monoclinic AuAgSn2 (010) in P2_1/m, 6.5 Å slab | WC (remark: doubtful) | electronic DOS in a window of about ±0.2 eV centered on the Fermi energy: 0.394 states/eV per atom
TaCrP in P31m | DFT-PBEsol | electronic DOS in a window of about ±0.4 eV centered on the Fermi energy: 0.723 states/eV per atom | spin polarization near EF: 9.68 % | largest local spin magnetic moment μ_spin: 0.181 μ_B
rhombohedral HfZr3Se8 in R-3m, neutral Zr interstitial, vs. pure elements, 24 atoms/cell | r2SCAN+D3(BJ) | E_form: -1.63 eV
ZrCrAlC in P-6m2 | DFT-PBEsol | lowest Γ-point phonon frequency excluding acoustic modes (imaginary reported as negative): 74.59 cm-1
Zr2In9 in P-3m1, Ta substituting for Zr, 1 in 6 | vdW-DF2 (remark: doubtful: it includes the strain energy of another functional's geometry) | substitution energy: 1.78 eV
Mg3Y3PdGa2 in P31m, La substituting for Y, 1 in 9 | DFT-r2SCAN | lattice parameter along the a axis: 7.351 Å | cell parameter along the c axis: 4.338 Å | ⟨dNN⟩ (dopant site, 11-fold coordination): 3.295 Å | volumetric strain based on volume per atom: 1.479 %
tetragonal CrNi4 (110) in I4/m, 11.7 Å slab | DFT-r2SCAN | electronic DOS in a window of about ±0.2 eV centered on the Fermi energy: 1.371 states/eV per atom
orthorhombic MgSnO2 in Pmm2, 2D slab, thickness of 2 layers | SCAN+rVV10 | cleaving energy: 0.37 J m⁻²
hexagonal Nb2Mn3Al in P6_3/mmc | SevenNet-0 (machine-learned potential) | lowest Γ-point phonon frequency excluding acoustic modes (imaginary reported as negative): 75.85 cm-1
V2CS2 in R-3m, Bi substituting for S, 1 in 14 | vdW-DF-cx (remark: doubtful: it includes the strain energy of another functional's geometry) | substitution energy: 1.17 eV
rhombohedral Ru5Ni (10-10) in R32, 6.6 Å slab | PET-OMat-S (machine-learned potential) | E_surf: 2.97 J m⁻²
monoclinic TiPtCoCu in P2_1/m | EAM (force field) | GH: 39.71 GPa | polycrystalline Young's modulus (Hill): 110.0 GPa | ω_max(Γ) of the simulation cell: 297.1 cm-1 | Poisson's ratio (Voigt–Reuss–Hill average): 0.385 | vL (polycrystal): 4.340 km s⁻¹ | transverse elastic wave velocity in the polycrystal: 1.878 km s⁻¹
reidite (zirconium orthosilicate) in I4_1/a, Ru on the Zr site, 1 out of 4 | evGW@r2SCAN | calculated energy gap between occupied and unoccupied states: 2.483 eV
monoclinic strontium carbonate (010) in P2_1/m, 7.6 Å slab | DFT-PBEsol | E_surf: 0.71 J m⁻²
Fe2Ni10AsP in I4/mmm | DFT-PBEsol | net spin moment: 0.68 μ_B/atom
HfSiO4 in I41/amd, Re substituting for Hf, 1 in 8 | DFT (LDA) | total spin moment ms of the cell: 1 μ_B | largest local spin magnetic moment μ_spin: 0.719 μ_B
orthorhombic Nb5SnGe2 in Fmmm, neutral Nb-on-Sn antisite defect, 32 atoms/cell | DFT-r2SCAN | electronic DOS in a window of about ±0.4 eV centered on the Fermi energy: 0.478 states/eV per atom
orthorhombic OsO2BrCl in Fmm2 | rev-vdW-DF2 (remark: doubtful: it relaxed to a cell whose proportions differ from the given one's by over 8%) | enthalpy of formation: -0.80 eV per atom
CoSn4 in Ccce | MACE-MPA-0 (machine-learned potential) | mean atomic volume: 22.6 Å^3/atom
Co3Al3Si in R-3m, As substituting for Si, 1 in 4 | DFT-HSE06 (remark: doubtful) | total spin moment ms of the cell: 7.31 μ_B
CoNi3Cu2 in P4mm, (110) surface, 5.2 Å film | DFT-PBEsol | E_surf: 2.48 J m⁻²
trigonal La2Au3Zn6 in P31m, neutral La-site vacancy, vs. pure elements, 33 atoms/cell | PET-OMAD-S (machine-learned potential) (remark: doubtful: it relaxed to a cell whose proportions differ from the given one's by over 8%) | E_form: 3.04 eV
Ti3Ta4NbC4 in P3m1, Sc substituting for Ti (site 1 of 3), 16.7% Sc | DFT-PBEsol | electronic DOS in a window of about ±0.4 eV centered on the Fermi energy: 0.688 states/eV per atom
hexagonal TaMoRh3Co3 in P-6m2, neutral Rh-on-Co antisite defect, 24 atoms/cell | HSE12 | electronic DOS in a window of about ±0.4 eV centered on the Fermi energy: 0.288 states/eV per atom | spin polarization near EF: -7.15 % | largest local spin magnetic moment μ_spin: 2.111 μ_B